First-principles data

ordered K0.5Na0.5AuTe (P-3m1) by r2SCAN → ΔHf -0.70 eV atom⁻¹
Sc2Au4ZnGa (P4/mmm) by r2SCAN → ΔHf -0.65 eV atom⁻¹
MgZr2Sn (I4/mmm) by MACE-MPA-0 (machine-learned potential) → ΔHf -0.32 eV atom⁻¹
cubic antiperovskite Sr3SnO by LDA → ΔHf -1.71 eV atom⁻¹
HfNbSe3Te (P3m1) by HSE06 (remark: doubtful: it includes the strain energy of another functional's geometry) → ΔHf -1.03 eV atom⁻¹
In4Si3GeO14 (P1) by PBEsol (remark: doubtful: the cell isn't fully relaxed) → ΔHf -2.15 eV atom⁻¹
HfNb5N6 (P-6m2) by MACE-MPA-0 (machine-learned potential) → ΔHf -1.22 eV atom⁻¹
CuHg2GaSe3S (P1) by PBEsol → ΔHf -0.35 eV atom⁻¹
Ge3Sb4 (Fd-3m) by r2SCAN → ΔHf 0.36 eV atom⁻¹
HfPS (P4/nmm) by PBEsol → ΔHf -1.28 eV atom⁻¹
rock salt GaP (Fm-3m) by PET-OMat-S (machine-learned potential) → ΔHf -0.01 eV atom⁻¹ [experimental value: GaP (cubic, F-43m): formation enthalpy = -102 kJ/mol]
BePbSSe (R3m) by PBEsol → ΔHf -0.45 eV atom⁻¹
ZrPd2Sn (P6_3/mmc) by r2SCAN+rVV10 → ΔHf -0.75 eV atom⁻¹
Ca3Mg2Cu2As4 (P-3m1) by HSE06 → ΔHf -1.00 eV atom⁻¹
Nb2CuAg3 (P-6m2) by MACE-MPA-0 (machine-learned potential) → ΔHf 0.25 eV atom⁻¹
CaPt2Zn3 (P6/mmm) by PBEsol → ΔHf -0.63 eV atom⁻¹
ScAg2Al3 (P6/mmm) by PET-OMat-S (machine-learned potential) → ΔHf -0.22 eV atom⁻¹
InGaAlSb3 (P3m1) by N12 → ΔHf -0.05 eV atom⁻¹
NiInAs (P4/nmm) by HSE06 → ΔHf -0.17 eV atom⁻¹
Ti4N5 (I4/m) by TM → ΔHf -1.59 eV atom⁻¹
beta-V2N (P-31m) by r2SCAN → ΔHf -1.09 eV atom⁻¹ [experimental value: formation enthalpy = -264.5 kJ/mol, or -0.9138 eV/atom (298 K)]
YRu2P2 (I4/mmm) by r2SCAN → ΔHf -1.14 eV atom⁻¹
AgAlSe2 (P4_2/m) by HSE06 (remark: doubtful: it includes the strain energy of another functional's geometry) → ΔHf -0.73 eV atom⁻¹
MgAl2SnAs4 (I-42m) by TM → ΔHf -0.34 eV atom⁻¹